Computed values

WCu6Sn [P4/mmm] by DFT (r2SCAN) => ΔEf 0.27 eV/atom
ScPO4 (scandium(III) phosphate) [P21/c] by r2SCAN+rVV10 (remark: doubtful: it includes the strain energy of another functional's geometry) => ΔEf -2.83 eV/atom
Cu3GeN [Pm-3m] by PET-MAD-S 1.6 (machine-learned potential) => ΔEf 0.41 eV/atom
Sr6Si2N [Fm-3m] by r2SCAN-L => ΔEf -0.40 eV/atom
BaCuSi [P-6m2] by DFT (r2SCAN) => ΔEf -0.31 eV/atom
BAl6N6As [R3m] by PET-OMAD-S (machine-learned potential) => ΔEf -1.03 eV/atom
W2Ru3Ag3 [Amm2] by SCAN+rVV10 => ΔEf 0.47 eV/atom
AlGa5Te6 [Cm] by rVV10 => ΔEf -0.35 eV/atom
Mg3Cd2O5 [Immm] by DFT (r2SCAN) => ΔEf -2.25 eV/atom
half-Heusler ScRhTe by DFT (r2SCAN) => ΔEf -1.21 eV/atom
ZrRuAu2 [P4/mmm] by hybrid DFT (HSE06) (remark: doubtful: it includes the strain energy of another functional's geometry) => ΔEf -0.44 eV/atom
Co3Ga2B2 [Cmmm] by hybrid DFT (HSE06) => ΔEf 0.02 eV/atom